amorphous In-Ga-Zn oxide (In:Ga:Zn = 2:3:1), O atom (bonded to 3 In and 1 Zn; 3.09 Å from the defect) at an O vacancy holding two H (charge +2; as one H on metal and a hydroxyl; the missing O was bonded to 1 In and 2 Ga; nearest metals Ga at 1.9 Å, In at 2.1 Å, Ga at 2.5 Å, In at 3.1 Å and Ga at 3.5 Å) by DFT-r2SCAN (remark: not checked against measurements; a learned potential made the glass; without the cell's charged background, about 0.2 eV higher per unit of positive charge; with the core hole its sign may differ) -> O 1s BE shift (initial state only) vs. mean O BE of the defect-free film 0.23 eV, ΔE_B(O 1s, initial state) with respect to the same site in the defect-free cell 0.13 eV
amorphous In-Zn oxide (In:Zn = 2:1), O atom (bonded to 3 In and 1 Zn; 3.76 Å from the defect) at an O vacancy holding one H (charge +1; as H on metal; the missing O was bonded to 2 In and 2 Zn; nearest metals Zn at 2.2 Å, Zn at 2.3 Å, In at 2.3 Å, In at 2.6 Å and In at 3.0 Å) by DFT-r2SCAN (remark: not checked against measurements; a learned potential made the glass; without the cell's charged background, about 0.2 eV higher per unit of positive charge; with the core hole its sign may differ) -> O 1s BE shift (initial state only) vs. mean O BE of the defect-free film -0.01 eV, ΔE_B(O 1s, initial state) with respect to the same site in the defect-free cell -0.04 eV
a-In-Ga-O (cation ratio In:Ga = 1:5), O atom (bonded to 2 In and 1 Ga; 3.66 Å from the defect) at interstitial H (charge -1; as a hydroxyl; nearest metals Ga at 2.3 Å, Ga at 2.6 Å, In at 2.7 Å, Ga at 2.8 Å and Ga at 3.1 Å) by DFT-r2SCAN (remark: not checked against measurements; a learned potential made the glass; metals trap two of the electrons, and in HSE06 such forms are almost never as stable as charge +1; without the cell's charged background, about 0.2 eV higher per unit of positive charge; with the core hole its sign may differ) -> O 1s BE shift (initial state only) vs. mean O BE of the defect-free film -0.51 eV, ΔE_B(O 1s, initial state) with respect to the same site in the defect-free cell 0.14 eV
a-InGaZnO (In:Ga:Zn = 3:2:1), O atom (bonded to 2 Ga and 1 Zn; to 1 In, 2 Ga and 1 Zn without the defect; 1.68 Å from the defect) at interstitial H (charge +1; as a hydroxyl; nearest metals Ga at 2.4 Å, Ga at 2.6 Å, Ga at 2.6 Å, In at 2.6 Å and In at 2.9 Å) by DFT-r2SCAN (remark: not checked against measurements; a learned potential made the glass; without the cell's charged background, about 0.2 eV higher per unit of positive charge; with the core hole its sign may differ) -> O 1s BE shift (initial state only) vs. mean O BE of the defect-free film 0.27 eV, ΔE_B(O 1s, initial state) with respect to the same site in the defect-free cell 0.18 eV
a-Ga-Zn-O (cation ratio Ga:Zn = 1:1), O atom (bonded to 1 Ga and 2 Zn; 3.78 Å from the defect) at an O vacancy (charge +2; the missing O was bonded to 3 Ga; nearest metals Ga at 1.8 Å, Ga at 2.2 Å, Ga at 2.5 Å, Zn at 2.9 Å and Zn at 3.8 Å) by DFT-r2SCAN (remark: not checked against measurements; a learned potential made the glass; includes a lasting rearrangement of the glass; without the cell's charged background, about 0.2 eV higher per unit of positive charge; with the core hole its sign may differ) -> O 1s BE shift (initial state only) vs. mean O BE of the defect-free film -0.35 eV, ΔE_B(O 1s, initial state) with respect to the same site in the defect-free cell -0.01 eV
a-In-Ga-O (cation ratio In:Ga = 1:2), O atom (bonded to 2 In and 2 Ga; 3.36 Å from the defect) at interstitial H (charge +1; as a hydroxyl; nearest metals Ga at 2.4 Å, In at 2.6 Å, In at 2.7 Å, In at 2.9 Å and Ga at 3.1 Å) by DFT-r2SCAN (remark: not checked against measurements; a learned potential made the glass; without the cell's charged background, about 0.2 eV higher per unit of positive charge; with the core hole its sign may differ) -> O 1s BE shift (initial state only) vs. mean O BE of the defect-free film -0.04 eV, ΔE_B(O 1s, initial state) with respect to the same site in the defect-free cell 0.15 eV
a-InGaZnO (In:Ga:Zn = 5:1:6), O atom (bonded to 2 In and 1 Zn; to 2 In and 2 Zn without the defect; 2.82 Å from the defect) at an O vacancy (charge +2; the missing O was bonded to 1 In and 2 Zn; nearest metals In at 2.2 Å, Zn at 2.7 Å, Zn at 2.8 Å, Zn at 2.8 Å and Zn at 3.0 Å) by DFT-r2SCAN (remark: not checked against measurements; a learned potential made the glass; includes a lasting rearrangement of the glass; without the cell's charged background, about 0.2 eV higher per unit of positive charge; with the core hole its sign may differ) -> O 1s BE shift (initial state only) vs. mean O BE of the defect-free film -0.25 eV, ΔE_B(O 1s, initial state) with respect to the same site in the defect-free cell -0.05 eV
a-In-Zn-O (cation ratio In:Zn = 1:1), O atom (neighbours Zn at 2.05 Å (which has 4 O), In at 2.11 Å (4 O), Zn at 2.14 Å (5 O), Zn at 2.14 Å (5 O); 2.36 Å from the defect) at an O vacancy with one H 4.6 Å away (charge -1; as H on metal; the missing O was bonded to 3 In and 1 Zn; the metals nearest to the vacant site are In at 1.7 Å, In at 2.3 Å, In at 2.5 Å, In at 2.5 Å and Zn at 3.5 Å) by DFT-r2SCAN (remark: not checked against measurements; a learned potential made the glass; it may ionize in a larger cell; metals trap two of the electrons, and in HSE06 such forms are almost never as stable as charge +1; without the cell's charged background, about 0.2 eV higher per unit of positive charge; with the core hole its sign may differ) -> O 1s BE shift (initial state only) vs. mean O BE of the defect-free film -1.04 eV, ΔE_B(O 1s, initial state) with respect to the same site in the defect-free cell -0.98 eV
amorphous In-Ga-Zn oxide (In:Ga:Zn = 2:1:1), O atom (bonded to 2 In and 1 Ga; 2.51 Å from the defect) at an O vacancy holding two H (charge 0; as two H on metals; the missing O was bonded to 1 In, 2 Ga and 1 Zn; nearest metals Ga at 1.7 Å, Zn at 1.8 Å, In at 2.2 Å, Ga at 3.1 Å and In at 3.7 Å) by DFT-r2SCAN (remark: not checked against measurements; a learned potential made the glass; with the core hole its sign may differ) -> O 1s BE shift (initial state only) vs. mean O BE of the defect-free film -0.49 eV, ΔE_B(O 1s, initial state) with respect to the same site in the defect-free cell -0.04 eV
amorphous InGaZnO4 of low density (4.75 g/cm³), O atom (bonded to 1 In, 1 Ga and 2 Zn; 3.44 Å from the defect) at an O vacancy with one H 4.3 Å away (charge +1; as H on metal; the missing O was bonded to 2 In and 1 Ga; the metals nearest to the vacant site are Ga at 1.9 Å, In at 2.4 Å, In at 2.9 Å, Zn at 3.3 Å and Zn at 4.0 Å) by DFT-r2SCAN (remark: not checked against measurements; a learned potential made the glass; without the cell's charged background, about 0.2 eV higher per unit of positive charge; with the core hole its sign may differ) -> O 1s BE shift (initial state only) vs. mean O BE of the defect-free film 0.20 eV, ΔE_B(O 1s, initial state) with respect to the same site in the defect-free cell 0.33 eV
amorphous In-Ga oxide (In:Ga = 2:1), O atom (bonded to 2 In and 1 Ga; 2.86 Å from the defect) at interstitial H (charge +1; as a hydroxyl; nearest metals Ga at 2.4 Å, In at 2.6 Å, Ga at 2.8 Å, Ga at 2.9 Å and In at 3.0 Å) by DFT-r2SCAN (remark: not checked against measurements; a learned potential made the glass; without the cell's charged background, about 0.2 eV higher per unit of positive charge; with the core hole its sign may differ) -> O 1s BE shift (initial state only) vs. mean O BE of the defect-free film -0.47 eV, ΔE_B(O 1s, initial state) with respect to the same site in the defect-free cell -0.04 eV
a-InGaZnO (In:Ga:Zn = 3:1:1), O atom (bonded to 4 In; 3.37 Å from the defect) at interstitial H (charge -1; as a hydroxyl; nearest metals In at 2.7 Å, In at 2.7 Å, In at 2.7 Å, In at 2.8 Å and Ga at 3.1 Å) by DFT-r2SCAN (remark: not checked against measurements; a learned potential made the glass; metals trap two of the electrons, and in HSE06 such forms are almost never as stable as charge +1; includes a lasting rearrangement of the glass; without the cell's charged background, about 0.2 eV higher per unit of positive charge; with the core hole its sign may differ) -> O 1s BE shift (initial state only) vs. mean O BE of the defect-free film -0.47 eV, ΔE_B(O 1s, initial state) with respect to the same site in the defect-free cell -0.68 eV
a-In-Zn-O (cation ratio In:Zn = 1:2), O atom (bonded to 1 In and 3 Zn; 3.13 Å from the defect) at an O vacancy with one H 4.2 Å away (charge -1; as H on metal; the missing O was bonded to 2 In and 2 Zn; the metals nearest to the vacant site are In at 1.6 Å, Zn at 2.0 Å, Zn at 2.5 Å, In at 3.1 Å and Zn at 3.3 Å) by DFT-r2SCAN (remark: not checked against measurements; a learned potential made the glass; it may ionize in a larger cell; metals trap two of the electrons, and in HSE06 such forms are almost never as stable as charge +1; without the cell's charged background, about 0.2 eV higher per unit of positive charge; with the core hole its sign may differ) -> O 1s BE shift (initial state only) vs. mean O BE of the defect-free film 0.61 eV, ΔE_B(O 1s, initial state) with respect to the same site in the defect-free cell 0.30 eV
a-InGaZnO (In:Ga:Zn = 1:2:1), O atom (bonded to 2 Ga and 1 Zn; to 2 Ga and 2 Zn without the defect; 3.31 Å from the defect) at an O vacancy holding one H (charge +1; as H on metal; the missing O was bonded to 1 In, 1 Ga and 1 Zn; nearest metals Ga at 1.8 Å, Zn at 2.3 Å, In at 2.6 Å, Ga at 3.2 Å and Zn at 3.3 Å) by DFT-r2SCAN (remark: not checked against measurements; a learned potential made the glass; without the cell's charged background, about 0.2 eV higher per unit of positive charge; with the core hole its sign may differ) -> O 1s BE shift (initial state only) vs. mean O BE of the defect-free film -0.35 eV, ΔE_B(O 1s, initial state) with respect to the same site in the defect-free cell -0.34 eV
a-InGaZnO (In:Ga:Zn = 1:4:1), O atom (bonded to 3 Ga; 3.12 Å from the defect) at an O vacancy (charge +2; the missing O was bonded to 1 In, 1 Ga and 1 Zn; nearest metals Zn at 2.2 Å, In at 2.4 Å, Ga at 2.7 Å, Ga at 3.2 Å and Ga at 3.8 Å) by DFT-r2SCAN (remark: not checked against measurements; a learned potential made the glass; without the cell's charged background, about 0.2 eV higher per unit of positive charge; with the core hole its sign may differ) -> O 1s BE shift (initial state only) vs. mean O BE of the defect-free film 0.26 eV, ΔE_B(O 1s, initial state) with respect to the same site in the defect-free cell -0.06 eV
a-InGaZnO (In:Ga:Zn = 2:1:3), O atom (bonded to 2 In, 1 Ga and 1 Zn; 3.42 Å from the defect) at an O vacancy (charge +2; the missing O was bonded to 2 In and 1 Zn; nearest metals Zn at 2.4 Å, Zn at 2.6 Å, In at 2.7 Å, In at 3.0 Å and In at 3.1 Å) by DFT-r2SCAN (remark: not checked against measurements; a learned potential made the glass; without the cell's charged background, about 0.2 eV higher per unit of positive charge; with the core hole its sign may differ) -> O 1s BE shift (initial state only) vs. mean O BE of the defect-free film 0.17 eV, ΔE_B(O 1s, initial state) with respect to the same site in the defect-free cell 0.15 eV
amorphous Ga-Zn oxide (Ga:Zn = 1:5), O atom (bonded to 4 Zn; 3.41 Å from the defect) at an O vacancy (charge 0; the missing O was bonded to 4 Zn; nearest metals Zn at 1.5 Å, Zn at 1.7 Å, Zn at 2.4 Å, Zn at 2.9 Å and Zn at 3.0 Å) by DFT-r2SCAN (remark: not checked against measurements; a learned potential made the glass; includes a lasting rearrangement of the glass; with the core hole its sign may differ) -> O 1s BE shift (initial state only) vs. mean O BE of the defect-free film -0.24 eV, ΔE_B(O 1s, initial state) with respect to the same site in the defect-free cell 0.06 eV
a-Ga-Zn-O (cation ratio Ga:Zn = 1:2), O atom (bonded to 1 Ga and 3 Zn; 2.36 Å from the defect) at an O vacancy holding one H (charge -1; as H on metal; the missing O was bonded to 1 Ga and 2 Zn; nearest metals Zn at 1.5 Å, Ga at 1.6 Å, Zn at 1.9 Å, Ga at 3.2 Å and Zn at 3.2 Å) by DFT-r2SCAN (remark: not checked against measurements; a learned potential made the glass; metals trap two of the electrons, and in HSE06 such forms are almost never as stable as charge +1; without the cell's charged background, about 0.2 eV higher per unit of positive charge; with the core hole its sign may differ) -> O 1s BE shift (initial state only) vs. mean O BE of the defect-free film -0.24 eV, ΔE_B(O 1s, initial state) with respect to the same site in the defect-free cell 0.00 eV
a-InGaZnO (In:Ga:Zn = 1:1:4), O atom (bonded to 4 Zn; 3.11 Å from the defect) at interstitial H (charge -1; as a hydroxyl; nearest metals Zn at 2.3 Å, Zn at 2.5 Å, Zn at 2.5 Å, Zn at 2.6 Å and Zn at 2.9 Å) by DFT-r2SCAN (remark: not checked against measurements; a learned potential made the glass; metals trap two of the electrons, and in HSE06 such forms are almost never as stable as charge +1; includes a lasting rearrangement of the glass; without the cell's charged background, about 0.2 eV higher per unit of positive charge; with the core hole its sign may differ) -> O 1s BE shift (initial state only) vs. mean O BE of the defect-free film 0.47 eV, ΔE_B(O 1s, initial state) with respect to the same site in the defect-free cell -0.17 eV
Ga2O3 (amorphous), O atom (bonded to 3 Ga; 3.88 Å from the defect) at an O vacancy (charge 0; the missing O was bonded to 3 Ga; nearest metals Ga at 1.4 Å, Ga at 1.6 Å, Ga at 2.3 Å, Ga at 3.1 Å and Ga at 3.6 Å) by DFT-r2SCAN (remark: not checked against measurements; a learned potential made the glass; with the core hole its sign may differ) -> O 1s BE shift (initial state only) vs. mean O BE of the defect-free film 0.18 eV, ΔE_B(O 1s, initial state) with respect to the same site in the defect-free cell -0.09 eV
a-In-Zn-O (cation ratio In:Zn = 5:1), O atom (bonded to 3 In; to 4 In without the defect; 3.73 Å from the defect) at interstitial H (charge -1; as a hydroxyl; nearest metals In at 2.7 Å, In at 2.7 Å, In at 2.9 Å, In at 3.3 Å and In at 3.3 Å) by DFT-r2SCAN (remark: not checked against measurements; a learned potential made the glass; metals trap two of the electrons, and in HSE06 such forms are almost never as stable as charge +1; includes a lasting rearrangement of the glass; without the cell's charged background, about 0.2 eV higher per unit of positive charge; with the core hole its sign may differ) -> O 1s BE shift (initial state only) vs. mean O BE of the defect-free film 0.07 eV, ΔE_B(O 1s, initial state) with respect to the same site in the defect-free cell 0.17 eV
a-InGaZnO (In:Ga:Zn = 1:1:2), O atom (neighbours Ga at 1.83 Å (which has 4 O), Zn at 1.92 Å (4 O), Zn at 1.92 Å (4 O); 3.45 Å from the defect) at an O vacancy (charge +2; the missing O was bonded to 4 Zn; nearest metals Zn at 2.2 Å, Zn at 2.5 Å, Zn at 2.6 Å, Ga at 3.3 Å and Ga at 3.6 Å) by DFT-r2SCAN (remark: not checked against measurements; a learned potential made the glass; without the cell's charged background, about 0.2 eV higher per unit of positive charge; with the core hole its sign may differ) -> O 1s BE shift (initial state only) vs. mean O BE of the defect-free film -0.03 eV, ΔE_B(O 1s, initial state) with respect to the same site in the defect-free cell -0.72 eV
amorphous In-Ga oxide (In:Ga = 1:1), O atom (bonded to 1 In and 2 Ga; 3.72 Å from the defect) at interstitial H (charge +1; as a hydroxyl; nearest metals Ga at 2.4 Å, Ga at 2.4 Å, In at 2.8 Å, In at 2.9 Å and Ga at 3.0 Å) by DFT-r2SCAN (remark: not checked against measurements; a learned potential made the glass; includes a lasting rearrangement of the glass; without the cell's charged background, about 0.2 eV higher per unit of positive charge; with the core hole its sign may differ) -> O 1s BE shift (initial state only) vs. mean O BE of the defect-free film 0.22 eV, ΔE_B(O 1s, initial state) with respect to the same site in the defect-free cell 0.11 eV
a-Ga-Zn-O (cation ratio Ga:Zn = 5:1), O atom (bonded to 1 Ga and 2 Zn; to 2 Ga and 1 Zn without the defect; 3.86 Å from the defect) at an O vacancy (charge 0; the missing O was bonded to 2 Ga and 1 Zn; nearest metals Ga at 1.6 Å, Ga at 1.7 Å, Zn at 2.6 Å, Ga at 3.0 Å and Ga at 3.3 Å) by DFT-r2SCAN (remark: not checked against measurements; a learned potential made the glass; with the core hole its sign may differ) -> O 1s BE shift (initial state only) vs. mean O BE of the defect-free film -0.27 eV, ΔE_B(O 1s, initial state) with respect to the same site in the defect-free cell -0.32 eV
amorphous In-Ga-Zn oxide (In:Ga:Zn = 1:3:6), O atom (bonded to 1 Ga and 3 Zn; 3.42 Å from the defect) at interstitial H (charge -1; as a hydroxyl; nearest metals Zn at 2.6 Å, Zn at 2.6 Å, Zn at 2.6 Å, Ga at 2.6 Å and Zn at 2.8 Å) by DFT-r2SCAN (remark: not checked against measurements; a learned potential made the glass; it may ionize in a larger cell; metals trap two of the electrons, and in HSE06 such forms are almost never as stable as charge +1; includes a lasting rearrangement of the glass; without the cell's charged background, about 0.2 eV higher per unit of positive charge; with the core hole its sign may differ) -> O 1s BE shift (initial state only) vs. mean O BE of the defect-free film 0.23 eV, ΔE_B(O 1s, initial state) with respect to the same site in the defect-free cell -0.34 eV
a-InGaZnO (In:Ga:Zn = 4:1:1), O atom (bonded to 3 In; 2.90 Å from the defect) at an O vacancy with one H 4.0 Å away (charge -1; as H on metal; the missing O was bonded to 4 In; the metals nearest to the vacant site are In at 1.7 Å, In at 1.9 Å, In at 2.0 Å, Zn at 3.7 Å and Ga at 3.8 Å) by DFT-r2SCAN (remark: not checked against measurements; a learned potential made the glass; metals trap two of the electrons, and in HSE06 such forms are almost never as stable as charge +1; without the cell's charged background, about 0.2 eV higher per unit of positive charge; with the core hole its sign may differ) -> O 1s BE shift (initial state only) vs. mean O BE of the defect-free film -0.22 eV, ΔE_B(O 1s, initial state) with respect to the same site in the defect-free cell 0.21 eV
a-In-Zn-O (cation ratio In:Zn = 1:3), O atom (bonded to 1 In and 3 Zn; 2.69 Å from the defect) at interstitial H (charge -1; as H on metal; nearest metals Zn at 1.6 Å, Zn at 1.7 Å, Zn at 2.0 Å, Zn at 2.6 Å and Zn at 3.4 Å) by DFT-r2SCAN (remark: not checked against measurements; a learned potential made the glass; usually not the lowest form at this charge; without the cell's charged background, about 0.2 eV higher per unit of positive charge; with the core hole its sign may differ) -> O 1s BE shift (initial state only) vs. mean O BE of the defect-free film -0.55 eV, ΔE_B(O 1s, initial state) with respect to the same site in the defect-free cell -0.15 eV
amorphous In-Ga-Zn oxide (In:Ga:Zn = 2:1:2), O atom (bonded to 2 In and 1 Zn; 3.45 Å from the defect) at an O vacancy (charge 0; the missing O was bonded to 1 In, 1 Ga and 1 Zn; nearest metals Ga at 1.6 Å, In at 1.6 Å, Zn at 2.0 Å, In at 3.3 Å and Zn at 3.4 Å) by DFT-r2SCAN (remark: not checked against measurements; a learned potential made the glass; with the core hole its sign may differ) -> O 1s BE shift (initial state only) vs. mean O BE of the defect-free film -0.66 eV, ΔE_B(O 1s, initial state) with respect to the same site in the defect-free cell -0.02 eV
amorphous Ga-Zn oxide (Ga:Zn = 2:1), O atom (bonded to 2 Ga and 2 Zn; 3.46 Å from the defect) at an O vacancy (charge +2; the missing O was bonded to 2 Ga and 1 Zn; nearest metals Zn at 1.7 Å, Ga at 2.2 Å, Ga at 2.6 Å, Ga at 3.1 Å and Zn at 3.1 Å) by DFT-r2SCAN (remark: not checked against measurements; a learned potential made the glass; includes a lasting rearrangement of the glass; without the cell's charged background, about 0.2 eV higher per unit of positive charge; with the core hole its sign may differ) -> O 1s BE shift (initial state only) vs. mean O BE of the defect-free film -0.43 eV, ΔE_B(O 1s, initial state) with respect to the same site in the defect-free cell -0.55 eV
amorphous In-Ga oxide (In:Ga = 3:1), O atom (bonded to 3 In and 1 Ga; 3.02 Å from the defect) at an O vacancy holding one H (charge -1; as H on metal; the missing O was bonded to 3 In and 1 Ga; nearest metals In at 2.1 Å, In at 2.2 Å, Ga at 2.5 Å, In at 2.7 Å and In at 3.6 Å) by DFT-r2SCAN (remark: not checked against measurements; a learned potential made the glass; it may ionize in a larger cell; metals trap two of the electrons, and in HSE06 such forms are almost never as stable as charge +1; without the cell's charged background, about 0.2 eV higher per unit of positive charge; with the core hole its sign may differ) -> O 1s BE shift (initial state only) vs. mean O BE of the defect-free film 0.48 eV, ΔE_B(O 1s, initial state) with respect to the same site in the defect-free cell -0.09 eV